Calculated properties

Calculations on NiAgAu (space group P4/nmm, No. 129) with r2SCAN yield an interband contribution to ε_2 at 0.5 eV of 40, an interband contribution to ε_2 at 0.75 eV of 32, an interband contribution to ε_2 at 1 eV of 30, an interband contribution to ε_2 at 1.25 eV of 26, an interband contribution to ε_2 at 1.5 eV of 22 and an interband contribution to ε_2 at 2 eV of 12.
With r2SCAN, we obtain for CaPdAuSn (space group F-43m) an interband contribution to ε_2 at 3 eV of 6.3 and an interband contribution to ε_2 at 5 eV of 7.3.
With r2SCAN, we obtain for Au₂Al₂Sn (space group P6₃/mmc, No. 194) an interband contribution to ε_2 at 3 eV of 15 and an interband contribution to ε_2 at 5 eV of 4.9.
With r2SCAN, we obtain for Ba₄SrIn₅Sn (space group P6̄m2, No. 187) an interband contribution to ε_2 at 0.5 eV of 19, an interband contribution to ε_2 at 0.75 eV of 18, an interband contribution to ε_2 at 1 eV of 33, an interband contribution to ε_2 at 1.25 eV of 32, an interband contribution to ε_2 at 1.5 eV of 24 and an interband contribution to ε_2 at 2 eV of 21.
Calculations on Li3Pt2As (space group I41/amd) with r2SCAN yield an interband contribution to ε_2 at 0.5 eV of 44, an interband contribution to ε_2 at 0.75 eV of 29, an interband contribution to ε_2 at 1 eV of 32, an interband contribution to ε_2 at 1.25 eV of 22, an interband contribution to ε_2 at 1.5 eV of 31 and an interband contribution to ε_2 at 2 eV of 22.
With r2SCAN, we obtain for LaRuPd₂Al₄ (space group R3̄m, No. 166) an interband contribution to ε_2 at 3 eV of 9.7 and an interband contribution to ε_2 at 5 eV of 8.2.
Calculations on PtBiAs (space group P2₁3, No. 198) with r2SCAN yield an interband contribution to ε_2 at 3 eV of 24 and an interband contribution to ε_2 at 5 eV of 7.5.
Calculations on Ba₅Au₂O₂ (space group C2/m, No. 12) with r2SCAN+rVV10 yield an interband contribution to ε_2 at 3 eV of 2.1 and an interband contribution to ε_2 at 5 eV of 4.5.
With r2SCAN, we obtain for Mg5Au4Ga4 (space group I4/m) an interband contribution to ε_2 at 3 eV of 8.2 and an interband contribution to ε_2 at 5 eV of 2.2.
Calculations on Zr6Pb2O (space group P4/mnc) with r2SCAN yield an interband contribution to ε_2 at 3 eV of 15 and an interband contribution to ε_2 at 5 eV of 13.
With r2SCAN+rVV10, we obtain for InBi (space group P63/m) an interband contribution to ε_2 at 3 eV of 10 and an interband contribution to ε_2 at 5 eV of 3.4.
With r2SCAN, we obtain for MgAl (space group Cmcm, No. 63) an interband contribution to ε_2 at 0.5 eV of 71, an interband contribution to ε_2 at 0.75 eV of 78, an interband contribution to ε_2 at 1 eV of 49, an interband contribution to ε_2 at 1.25 eV of 40, an interband contribution to ε_2 at 1.5 eV of 41 and an interband contribution to ε_2 at 2 eV of 21.
With r2SCAN, we obtain for YCoSi (space group P4/nmm, No. 129) an interband contribution to ε_2 at 3 eV of 8.9 and an interband contribution to ε_2 at 5 eV of 9.1.
With r2SCAN, we obtain for Cu₅Au (space group Cmmm, No. 65) an interband contribution to ε_2 at 3 eV of 7.3 and an interband contribution to ε_2 at 5 eV of 5.6.
With r2SCAN, we obtain for LaMgB (space group Cmcm, No. 63) an interband contribution to ε_2 at 3 eV of 8.1 and an interband contribution to ε_2 at 5 eV of 5.5.
Calculations on ScTi₂Co₂ (space group P4/mbm, No. 127) with r2SCAN yield an interband contribution to ε_2 at 0.5 eV of 62, an interband contribution to ε_2 at 0.75 eV of 39, an interband contribution to ε_2 at 1 eV of 34, an interband contribution to ε_2 at 1.25 eV of 37, an interband contribution to ε_2 at 1.5 eV of 32 and an interband contribution to ε_2 at 2 eV of 23.
With r2SCAN, we obtain for YNiRuGe₂ (space group I4̄m2, No. 119) an interband contribution to ε_2 at 0.5 eV of 47, an interband contribution to ε_2 at 0.75 eV of 32, an interband contribution to ε_2 at 1 eV of 33, an interband contribution to ε_2 at 1.25 eV of 21, an interband contribution to ε_2 at 1.5 eV of 22 and an interband contribution to ε_2 at 2 eV of 13.
Calculations on K6InSn2 (space group R-3m) with r2SCAN yield an interband contribution to ε_2 at 0.5 eV of 5.5, an interband contribution to ε_2 at 0.75 eV of 11, an interband contribution to ε_2 at 1 eV of 7.6, an interband contribution to ε_2 at 1.25 eV of 6.4, an interband contribution to ε_2 at 1.5 eV of 21 and an interband contribution to ε_2 at 2 eV of 6.6.
With r2SCAN, we obtain for Cu₂PdGeSe₄ (space group I4̄2m, No. 121) an interband contribution to ε_2 at 0.5 eV of 54, an interband contribution to ε_2 at 0.75 eV of 16, an interband contribution to ε_2 at 1 eV of 12, an interband contribution to ε_2 at 1.25 eV of 6.5, an interband contribution to ε_2 at 1.5 eV of 10 and an interband contribution to ε_2 at 2 eV of 5.5.
Calculations on Ca₄Ni₃Cu (space group Pmm2, No. 25) with r2SCAN yield an interband contribution to ε_2 at 3 eV of 8.8 and an interband contribution to ε_2 at 5 eV of 3.1.
Calculations on Sc₆ZrS₈ (space group Fm3̄m, No. 225) with r2SCAN yield an interband contribution to ε_2 at 3 eV of 1.4 and an interband contribution to ε_2 at 5 eV of 6.6.
With r2SCAN, we obtain for Sr₂Au₆InGa (space group C2/m, No. 12) an interband contribution to ε_2 at 0.5 eV of 99, an interband contribution to ε_2 at 0.75 eV of 42, an interband contribution to ε_2 at 1 eV of 32, an interband contribution to ε_2 at 1.25 eV of 31, an interband contribution to ε_2 at 1.5 eV of 21 and an interband contribution to ε_2 at 2 eV of 12.
With r2SCAN, we obtain for Pt3AgB (space group Imm2) an interband contribution to ε_2 at 3 eV of 11 and an interband contribution to ε_2 at 5 eV of 7.5.
Calculations on Ni6SbTe2 (space group I4mm) with r2SCAN yield an interband contribution to ε_2 at 3 eV of 8.2 and an interband contribution to ε_2 at 5 eV of 7.9.
With r2SCAN, we obtain for Rh3Ga2Al (space group P4/mmm) an interband contribution to ε_2 at 3 eV of 12 and an interband contribution to ε_2 at 5 eV of 5.0.
With r2SCAN, we obtain for Ba₄Ag₂N (space group I4/mmm, No. 139) an interband contribution to ε_2 at 3 eV of 7.1 and an interband contribution to ε_2 at 5 eV of 3.3.
Calculations on Ir2Sn3 (space group P63/mmc) with r2SCAN yield an interband contribution to ε_2 at 3 eV of 13 and an interband contribution to ε_2 at 5 eV of 9.2.
With r2SCAN, we obtain for Ta3NbGe2C2 (space group P3m1) an interband contribution to ε_2 at 3 eV of 19 and an interband contribution to ε_2 at 5 eV of 11.
Calculations on BaMg2Ag (space group Cmcm) with r2SCAN yield an interband contribution to ε_2 at 3 eV of 5.0 and an interband contribution to ε_2 at 5 eV of 2.2.
Calculations on La₂Zn₃Sn₃ (space group Pmmm, No. 47) with r2SCAN yield an interband contribution to ε_2 at 3 eV of 8.0 and an interband contribution to ε_2 at 5 eV of 8.0.
With r2SCAN, we obtain for Ba₂Mg₄AgSn₃ (space group P4̄m2, No. 115) an interband contribution to ε_2 at 0.5 eV of 19, an interband contribution to ε_2 at 0.75 eV of 12, an interband contribution to ε_2 at 1 eV of 20, an interband contribution to ε_2 at 1.25 eV of 20, an interband contribution to ε_2 at 1.5 eV of 19 and an interband contribution to ε_2 at 2 eV of 14.
With r2SCAN+rVV10, we obtain for BaSrSn₂Sb (space group Imm2, No. 44) an interband contribution to ε_2 at 3 eV of 12 and an interband contribution to ε_2 at 5 eV of 6.5.